Simulation summary

1. CuPd₃Y₄ [#25], La substitutional on Y (La_Y) (next to 7 Pd), 1 in every 16 substituted: HSE06 hybrid DFT ΔE_sub 0.24 eV
2. M-TaGdO₄, Pt substitutional on Ta (Pt_Ta), 1 in every 4 substituted: GGA-PBEsol ΔE_sub 10.14 eV
3. SnCs₂Cl₂At₂ [#139], F substitutional on Cl (F_Cl), 1 in every 10 substituted: r²SCAN+SOC (remark: doubtful: it includes the strain energy of another functional's geometry) ΔE_sub -1.33 eV
4. hexagonal YSi₂, Be substitutional on Si (Be_Si), 1 in every 16 substituted: HSE06 hybrid DFT ΔE_sub -0.91 eV